{"formula": "gas-phase dissociative ionization e⁻ + Sn(dmamp)2 → Sn(dmamp)⁺ + dmamp + 2 e⁻", "case": "dmamp: 1-dimethylamino-2-methyl-2-propoxo", "xc": "r²SCAN-D4//ωB97X-D3(BJ)", "remark": "not checked against measurements", "thermochemical threshold energy at 0 K [eV]": 9.03}
{"formula": "a 2-atom W cluster on Si(100)-(2×1), with one F on each dimer atom", "case": "lowest form found, including any reaction with the surface", "xc": "HSE06+D3(BJ)//r²SCAN+rVV10", "remark": "the same calculation in r2SCAN+rVV10 missed its lab check; an atom lies within the surface; it reacts with the surface, and a lower structure may well be missing", "binding energy per atom against isolated adatoms (positive if bound) [eV]": 0.89, "binding energy per atom against free atoms (positive if bound) [eV]": 5.31}
{"formula": "rock salt-type AlN:Ca,V (16.7% Ca, 8.33% V, relative to all cations)", "case": "fully relaxed, single Al36Ca8V4N48 SQS", "xc": "DFT (LDA)", "remark": "not checked against measurements", "lattice constant a [Å]": 4.180}
{"formula": "H-covered 4H-SiC(11-20)", "case": "neutral Ge atom on Si's site, 1.07 nm² cell", "xc": "r²SCAN+rVV10", "change in the cell's outward dipole (with Ge in the top atomic layer, from the slab with Ge in the fifth atomic layer) [e Å]": 0.03, "change in the cell's outward dipole (with Ge in the second atomic layer, from the slab with Ge in the fifth atomic layer) [e Å]": 0.01, "change in the cell's outward dipole (with Ge in the third atomic layer, from the slab with Ge in the fifth atomic layer) [e Å]": 0.00, "change in the cell's outward dipole (with Ge in the fourth atomic layer, from the slab with Ge in the fifth atomic layer) [e Å]": 0.01}